With r²SCAN, we obtain for NiCrGdB₆ (Imm2) a shear modulus of 153 GPa and a Young's modulus of 371 GPa. Calculations on vanadium nitride (R-3m) with PBE yield a shear modulus of 225 GPa and a Young's modulus of 550 GPa. Measurements on VN (NaCl type, Fm-3m) find a shear modulus of 142 GPa. Measurements on VN (cubic, Fm-3m) find a Young's modulus of 380 GPa (298 K). Calculations on TiSi₄C₅ (P3m1) with PBE yield a shear modulus of 127 GPa and a Young's modulus of 314 GPa. With r2SCAN+rVV10, we obtain for Cs2Te (Pnma) a shear modulus of 5 GPa and a Young's modulus of 12 GPa.